{"compound": "bare (001) surface of C54-TiSi₂", "system": "surface Si atom (bonded to Si and 4 Ti, and to 2 C and Co of the adsorbate; level with the adsorbate-free surface's top heavy atom) beside intact adsorbed dicobalt hexacarbonyl tert-butylacetylene, coverage 0.64 per nm²", "method": "PBEsol ΔSCF on r2SCAN+rVV10 geometries", "remark": "its lab check passed, but had no case like this; the thin slab distorts; the surface is metastable, as it has a lower form; partly dissociated, with a bond stretched by over 18%", "Si 2p3/2 core-level binding energy (CLBE, Fermi-level reference, aligned to one measured peak) [eV]": 99.81, "Si 2p3/2 binding energy shift relative to the substrate peak [eV]": 0.65}